First-principles data

Within HSE06 hybrid DFT, a N3≡Si• dangling bond near the Si3N4/Al0.25Ga0.75N polar-face interfaces (1.0 Å into the amorphous Si3N4 from interface 2, the N face, (000-1), of Al0.25Ga0.75N against Si3N4, total charge 0, reaction: Si-H + H′2 → Si-H′ + HH′) (remark: one path at one site in one model; not checked against measurements) is found to have a barrier for the forward reaction of 1.79 eV, an activation energy for the reverse reaction, E_a,r of 2.46 eV and a ΔE_rxn of -0.67 eV.